DFT results

Task: estimate the r²SCAN with half a core hole result for an O atom (of a hydroxyl; neighbours In at 2.12 Å (which has 5 O), In at 2.28 Å (6 O), In at 2.30 Å (6 O); H at 0.987 Å; 0.99 Å from the defect) at interstitial H (charge +1; as a hydroxyl; nearest metals In at 2.4 Å, Ga at 2.7 Å, In at 2.7 Å, In at 2.8 Å and In at 2.9 Å) in amorphous In-Ga oxide (In:Ga = 3:1) (1 eV broadening, energy scale calibrated to ZnO's measured peak) (remark: such values missed their lab check; a learned potential made the glass).
Answer: onset of the O K-edge absorption (where the cross-section reaches 0.25 Mb) 533.29 eV, centroid of the O K-edge absorption (over 528 to 548 eV) 539.89 eV, peak energy of the O K-edge absorption (1st of 3 peaks) 535.0 eV, peak energy of the O K-edge absorption (2nd of 3 peaks) 538.9 eV and peak energy of the O K-edge absorption (3rd of 3 peaks) 540.4 eV

Task: estimate the HISS result for V_O + H near the interface of a-HfO2 on a-SiO2 (1.2 angstroms inside the HfO2 (amorphous) from interface 1) (remark: one site in one model; a metastable level in HSE06; the passivant doesn't stay bonded at the defect; the same calculation in HSE06 missed its lab check).
Answer: transition level above valence band of amorphous HfO2 (+2/+1) 2.06 eV

Task: estimate the PBEsol result for the band of the O-H stretch of OH bonded to Ga (one mode per cell) on amorphous InGaZnO4 surface carrying 6.9 × 10¹⁴ OH/cm² (1.2 nm² supercell) (remark: such values missed their lab check in r2SCAN+rVV10; one small patch, and a learned potential made the glass).
Answer: harmonic wavenumber 3718 cm-1

Q: What does r2SCAN give for polar orthorhombic (Pca21) ZrO2 with Mg on 3.12% of the cation sites and compensating vacancies on 1.56% of the O sites ((001) film at +3% biaxial strain, one quasi-random Zr31MgO63 cell) (remark: not checked against measurements)?
A: The mean static permittivity (at fixed strain) is 30.8, the static permittivity normal to the film (at fixed strain) is 34.0, the mean optical permittivity is 4.90, the static permittivity along the long axis a (at fixed strain) is 21.7, the static permittivity along b (at fixed strain) is 36.6 and the static permittivity along the polar axis c (at fixed strain) is 34.0.